First-principles data

1. gaseous AuMe2, name: dimethylgold: binary-encounter-Bethe (BEB) theory on Hartree-Fock orbitals with an ωB97M-V threshold (remark: not checked against measurements; Hartree-Fock's electronic state may differ from DFT's) total EI cross section (10 eV) 0.227 Å², total EI cross section (12 eV) 0.691 Å², total EI cross section (15 eV) 1.85 Å², total EI cross section (20 eV) 4.55 Å², total EI cross section (30 eV) 8.31 Å², total EI cross section (50 eV) 11.4 Å²
2. gaseous Rh(CO)(PF3), name: carbonyl(trifluorophosphine)rhodium: binary-encounter-Bethe (BEB) theory on Hartree-Fock orbitals with an ωB97M-V threshold (remark: not checked against measurements; its ionization threshold is unsure; Hartree-Fock's electronic state may differ from DFT's) total EI cross section (10 eV) 0.174 Å², total EI cross section (12 eV) 0.701 Å², total EI cross section (15 eV) 1.74 Å², total EI cross section (20 eV) 3.57 Å², total EI cross section (30 eV) 7.40 Å², total EI cross section (50 eV) 11.3 Å²
3. gaseous SnH3Et, name: ethyltrihydridotin: binary-encounter-Bethe (BEB) theory on Hartree-Fock orbitals with an ωB97M-V threshold (remark: not checked against measurements) total EI cross section (10 eV) 0.00606 Å², total EI cross section (12 eV) 0.345 Å², total EI cross section (15 eV) 1.71 Å², total EI cross section (20 eV) 4.36 Å², total EI cross section (30 eV) 7.95 Å², total EI cross section (50 eV) 10.4 Å²
4. gaseous SbH2(OMe), name: dihydrido(methoxo)antimony: binary-encounter-Bethe (BEB) theory on Hartree-Fock orbitals with an ωB97M-V threshold (remark: not checked against measurements) total EI cross section (10 eV) 0.0261 Å², total EI cross section (12 eV) 0.470 Å², total EI cross section (15 eV) 1.60 Å², total EI cross section (20 eV) 3.64 Å², total EI cross section (30 eV) 6.62 Å², total EI cross section (50 eV) 8.86 Å²